GeSb2SeTe3 (Imm2); PBE (remark: doubtful: the gap is so narrow that the bands may be crossed or inverted); calculated minimum direct band gap 0.066 eV
Ta2SrLi2S7 (I4/mmm), constrained to the Li2SrTa2Se7 lattice; PBEsol; nearest-neighbor distance averaged over all atoms 2.540 angstrom; mean first-shell distance ⟨R⟩ for the S site 2.606 angstrom